In the lab, NiAl3 (Pnma) shows a formation enthalpy of -0.3902 eV/atom (orthorhombic, 298 K). Calculations on D011 NiAl3 with r2SCAN meta-GGA yield an E_form of -0.4 eV/atom. Experimentally, LuH2 (Fm-3m) has a formation enthalpy of -49.5 kcal/mol (from dissociation pressures). With r2SCAN meta-GGA, we obtain for fluorite-type LuH2 (no spin) an E_form of -0.8 eV/atom. Calculations on LiAcTe2 (P3m1, trigonal) with r2SCAN+rVV10 yield an E_form of -1.6 eV/atom. When HgO (Pnma) is measured, the formation enthalpy is -90.7 kJ/mol (298.15 K, red form). With r2SCAN meta-GGA, we obtain for montroydite (HgO) (Pnma) an E_form of -0.4 eV/atom. Calculations on La2C2Te (C2/c, monoclinic) with r2SCAN+rVV10 yield an E_form of -1.0 eV/atom. Calculations on ZrPdPt (I4mm, tetragonal) with r2SCAN+rVV10 yield an E_form of -1.0 eV/atom. With DFT (PBE), we obtain for RbLi3Pt6 (P-62m, hexagonal) an E_form of -0.5 eV/atom. With r2SCAN meta-GGA, we obtain for YNi4Cu (P6/mmm, hexagonal) an E_form of -0.3 eV/atom.